Calculated properties

Task: estimate the HSE06 result for Ruddlesden-Popper Ba2ZrO4 (I4/mmm) (+1.5% shear deformation between [001] and [100]).
Answer: mean distance to the nearest neighbour 2.249 Å and longest distance from Ba to its first shell of neighbours 2.976 Å

Task: estimate the PBEsol result for Fe2Co3Al (P-3m1).
Answer: density of states within about 0.4 eV of the Fermi level 0.632 states/eV per atom, spin polarisation near the Fermi level -39.76 % and largest spin moment on one atom 2.749 μB

Q: What does r2SCAN give for Mg3NbAu4 (P4/mmm)?
A: The bulk modulus is 111 GPa.

Q: What does PBEsol give for BaRu2Ge2 (Fddd) (-1.5% biaxial strain in the (010) plane)?
A: The volume is 21 Å³ per atom.

Task: estimate the PBEsol result for lutetium orthotantalate (Cmc21).
Answer: electron effective mass 1.70 electron masses

Q: What does MGGAC give for Al3GaNPAs2 (Cm)?
A: The calculated smallest direct gap is 1.456 eV.

Task: estimate the r2SCAN result for Ba5As2OSe (P4/mmm) (constrained to the Ba5Sb2OSe lattice).
Answer: calculated band gap 1.0 eV

Q: What does LC-ωPBE give for Y3AlTe6 (R-3) (P = 1 GPa)?
A: The calculated smallest direct gap is 6.178 eV.

Q: What does PBEsol give for Co2NiCu (P21/m) (-3% uniaxial strain along [100])?
A: The volume is 10 Å³ per atom.

Q: What does PBEsol give for Sr2ZnGa (R3m)?
A: The density of states within about 0.2 eV of the Fermi level is 0.958 states/eV per atom and the mean Fermi velocity is 3.180 10⁵ m/s.

Task: estimate the rev-vdW-DF2 result for WCu4 (I4/m).
Answer: density of states within about 0.2 eV of the Fermi level 0.725 states/eV per atom

Task: estimate the PBEsol result for Sc5Co4Ga (P4/mmm) (+2.4% axial strain along [100] at fixed cross-section).
Answer: magnetic moment 0.0 μB per atom

Task: estimate the HSE06 result for Ca3Sc3Ge2TaO14 (P321).
Answer: formation energy -3.0 eV per atom

Q: What does PBEsol give for W3MoCu2Al10 (P4/mmm)?
A: The volume is 14 Å³ per atom.

Q: What does HSE06 give for beryllium diphosphide (P21/c) (ε_biax = +1% in the (010) plane, all other strains zero)?
A: The mean distance to the nearest neighbour is 2.159 Å, the shortest distance from Be to its first shell of neighbours is 2.139 Å and the longest distance from Be to its first shell of neighbours is 2.238 Å.

Q: What does r²SCAN+D3(BJ) give for W4Se5Te3 (P3m1) (ε_biax = +2% in the (0001) plane, all other strains zero)?
A: The energy relative to the unstrained cell is 10.77 meV/atom and the mean in-plane stress, positive in tension is 3.805 GPa.